4H-SiC, complex of B on the C site and Sc on the Si site, most stable configuration of each charge state by DFT (r2SCAN) (remark: the pair may not be bound; not checked against measurements) => lowest principal value of the defect elastic dipole, q = -2, Fermi energy at the valence-band maximum (expansion positive) 17.2 eV, intermediate principal value of the force dipole tensor (elastic dipole, positive for dilation of the crystal) in the -2 charge state, EF at the valence band top 22.4 eV, largest elastic dipole eigenvalue at charge -2, Fermi energy at the valence-band maximum (positive if the lattice expands) 22.4 eV
amorphous In-Ga-Zn oxide (In:Ga:Zn = 5:1:6), H atom (of a hydroxyl; nearest O at 1.008 and 1.58 Å; its O has Zn at 1.96 Å (which has 4 O), Zn at 1.99 Å (4 O), In at 2.18 Å (4 O)) at interstitial H (charge +1; as a hydroxyl; nearest metals Zn at 2.4 Å, Zn at 2.4 Å, In at 2.6 Å, Ga at 2.7 Å and In at 2.9 Å) by LAK on r²SCAN geometries (remark: such values missed their lab check, which had only other elements; a learned potential made the glass) => C_Q(²H) 0.169 MHz, asymmetry ηQ of the quadrupole coupling tensor 0.04
WS₂, primary S recoil, 2H polytype, bonded to 3 W, 150-atom cell at 0 K, at r2SCAN+rVV10's lattice by r²SCAN molecular dynamics (remark: not checked against measurements; not every stronger kick left damage) => minimum threshold displacement energy Ed,min for any permanent damage, over 12 sampled recoil directions 8.69 eV, lowest threshold displacement energy for a Frenkel pair, not necessarily of the struck atom, of 12 directions tried 8.69 eV
amorphous SiO2 with 4.1 OH per nm², band of the C-C stretch of CH bonded to two C and Ru (mixed with the bend of CH bonded to two C and Ru; 3 modes per cell) at the reacting site before the step O-H* + O-Ru(EtCp)* → (O)2Ru* + EtCpH (earlier: Ru(EtCp)(dmpd) binds at O-H and loses dmpd as Hdmpd; dmpd = 2,4-dimethylpentadienyl), 1.5 nm² cell by DFT-PBEsol (remark: such values missed their lab check in r2SCAN+rVV10; one small patch, and a learned potential made the glass) => intensity-weighted centroid of the harmonic frequencies 1366 cm⁻¹
thermal ALD of Pt from CpPtMe3 and CH₃OH (precursor first) on Pt(111), doses: 10 Pa for 2 s then 100 Pa for 10 s, with 5 s purges by a mean-field microkinetic model on optB88-vdW//rev-vdW-DF2 (worse than guessing on published processes) (remark: this model missed its lab check; the precursor already loosens a ligand as it lands; the model has no sink for the precursor's carbon, so any that stays limits growth; no growth of Pt, with solid C favoured; that may be false, as this functional puts deposition too far uphill) => net areal density of Pt atoms added per cycle at 100 °C 0.0060 atoms/nm², net areal density of Pt atoms added per cycle at 200 °C 0.00 atoms/nm², net areal density of Pt atoms added per cycle at 300 °C 0.00 atoms/nm², net areal density of Pt atoms added per cycle at 400 °C 0.00 atoms/nm²
2H-WSe₂, complex of Ta on the W site and H in an interstitial position, 2H polytype, at the measured lattice, charge 0, C2v symmetry, local vibrational mode: the 3rd highest of 3 by hybrid DFT (HSE06) => harmonic wavenumber 804 cm⁻¹
clean Si(001)-(2×1), reaction PH2C(CH3)3(g) → PHC(CH3)3* + H* (dissociative adsorption) at facing atoms of two dimer rows (bare Si and bare Si), A = 2.36 nm² per surface cell by r²SCAN+rVV10 (remark: not checked against measurements) => precursor-state adsorption energy before reaction (negative = bound) -1.82 eV
H loss from adsorbed HCOOH to give COOH* and H* on Ru(0001) after preadsorption of 1.3 C5H5 per nm², in-plane cell area 1.59 nm² by harmonic transition-state theory on optB88-vdW//rev-vdW-DF2 (remark: the same calculation in rev-vdW-DF2 missed its lab check on clean surfaces' barriers) => log10 k_fwd (s⁻¹) at 200 °C 9.5, log10 k_fwd (s⁻¹) at 300 °C 10.0, log10 k_fwd (s⁻¹) at 400 °C 10.4, log10 kb (s⁻¹ per site, unit coverages) at 300 °C 3.3
In₂O₃ (space group Ia-3) with 6.25% of the In atoms replaced by Se (1.9×10²¹ cm⁻³), periodic neutral impurity centers of point group 1, first coordination shell of 6 O, pristine r2SCAN lattice vectors, non-SOC calculation by LAK on r²SCAN geometries (remark: the same calculation in HSE06 missed its lab check; another form is close in energy, and other methods may prefer it) => calculated band-gap change ΔEg for jellium electron doping of the pure host to the same carrier concentration -0.014 eV, blue shift of the absorption edge of the undoped host at the same electron concentration in jellium 1.671 eV, optical mass m_opt with the donors replaced by host atoms and jellium at the same free-electron count 0.462 m_0, unscreened ħω_p (undoped host, same electron count, jellium background) 2.39 eV
gaseous Ga(NMe2), name: (dimethylamido)gallium by binary-encounter-Bethe (BEB) theory on G0W0 levels//ωB97X-D3(BJ) (remark: not checked against measurements) => rate coefficient for ionization by electron impact (Maxwell–Boltzmann distribution, k_BT_e = 2 eV) 6.5e-16 m³/s, rate coefficient for ionization by electron impact (Maxwell–Boltzmann distribution, k_BT_e = 3 eV) 4e-15 m³/s, rate coefficient for ionization by electron impact (Maxwell–Boltzmann distribution, k_BT_e = 5 eV) 2.1e-14 m³/s, rate coefficient for ionization by electron impact (Maxwell–Boltzmann distribution, k_BT_e = 10 eV) 9.3e-14 m³/s
hydroxylated α-Al2O3(0001), with 15.3 bridging OH per nm², band of the bend of CH bonded to two C and Ru (mixed with the C-C stretch of CH bonded to two C and Ru; the 3rd highest in wavenumber of 5 such; 3 modes per cell) at the reacting site after the step O-H* + Ru(EtCp)2 → O-Ru(EtCp)* + EtCpH, 1.4 nm² cell by r²SCAN+rVV10 (remark: not checked against measurements; the product may have lower forms) => infrared band strength per cell for out-of-plane polarisation 5.8 km/mol
OH adsorbed on GaN(10-10), with one OH on each top Ga and one H on each top N, coverage 1.01 per nm², reacted: OH2 (with H from the surface, unbound) by ωB97M-V//r²SCAN+rVV10 (remark: not checked against measurements; other products may be lower) => ΔE_ads, reactive, from the gas phase (exothermic < 0) -0.90 eV